DFT results

Calculations on PtSn2S3Se3 [P3m1] with r2SCAN+rVV10 yield a crystal density of 6.138 g/cm³, an avg. NN distance rNN of 2.564 Å, a lattice parameter along the a axis of 3.705 Å, a cell parameter along the c axis of 17.43 Å and a Sn-site bond length averaged over the 6 nearest neighbours of 2.633 Å.